Simulation summary

At the HSE06 on r²SCAN+rVV10 geometries level, perovskite BaTiO<sub>3</sub>:K,Ta with 4 K_Ba and 4 Ta_Ti per 8 formula units (one SQS supercell, lattice and ions fully relaxed) (remark: not checked against measurements) shows a total energy relative to the perovskite end members (0.5 BaTiO<sub>3</sub> + 0.5 KTaO<sub>3</sub>) of 55.3 meV per formula unit.